Calculated properties

At the SCAN level, chromium boride (CrB₂) [No. 166] (remark: doubtful: it includes the strain energy of another functional's geometry) shows a formation energy of -0.37 eV atom⁻¹. In experiments on CrB2 (P6/mmm), the formation enthalpy is -30 kcal/mol (298 K).

At the SCAN level, strontium calcium iron hydride (SrCaFeH₆) [No. 216] shows a formation energy of -0.62 eV atom⁻¹.

At the MACE-MPA-0 (machine-learned potential) level, palladium platinum zinc telluride (PdPtZnTe₆) [No. 149] shows a formation energy of -0.32 eV atom⁻¹.

At the DFT (PBEsol) level, the Zr-Pd-Ni-Bi compound Zr₃PdNi₃Bi₄ [No. 6] shows a formation energy of -0.36 eV atom⁻¹.

According to DFT (PBEsol), Mg6MnO8 [Fm-3m] has a formation energy of -2.65 eV atom⁻¹.

At the rev-vdW-DF2 level, NbW₄S₉Te [No. 160] shows a formation energy of -0.90 eV atom⁻¹.

At the PET-OMat-S (machine-learned potential) level, Ir2Pt5Ge3Si5 [R3m] shows a formation energy of -0.13 eV atom⁻¹.

At the HSE06 hybrid DFT level, MgS [P3m1] shows a formation energy of -1.55 eV atom⁻¹. In the lab, MgS (niningerite, Fm-3m) shows a formation enthalpy of -348 kJ/mol, or -1.8 eV/atom (298.15 K).

At the DFT-LDA level, cadmium lead phosphide (CdPbP₂) [No. 115] (remark: doubtful: it includes the strain energy of another functional's geometry) shows a formation energy of 0.12 eV atom⁻¹.

According to r²SCAN+rVV10, Pt3Co3Al2 [Pmmm] (remark: doubtful: it includes the strain energy of another functional's geometry) has a formation energy of -0.50 eV atom⁻¹.

According to optB88-vdW, the Zr-Ni-Zn-Al compound Zr₂Ni₄ZnAl [No. 164] has a formation energy of -0.56 eV atom⁻¹.

At the RPA@r²SCAN level, AgAsSeS [R3m] shows a formation energy of -0.09 eV atom⁻¹.

According to DFT (PBEsol), the Fe-Pt-Co compound Fe₄Pt₃Co [No. 12] has a formation energy of -0.13 eV atom⁻¹.

According to r2SCAN meta-GGA, YSb₂O₄Cl [No. 123] has a formation energy of -2.21 eV atom⁻¹.

According to r2SCAN meta-GGA, barium indium oxide (BaIn₂O₄) [No. 11] has a formation energy of -2.20 eV atom⁻¹.

According to r2SCAN meta-GGA, the Sc-Mn-Cu-Al compound Sc₂MnCuAl₄ [No. 38] (remark: doubtful: it includes the strain energy of another functional's geometry) has a formation energy of -0.42 eV atom⁻¹.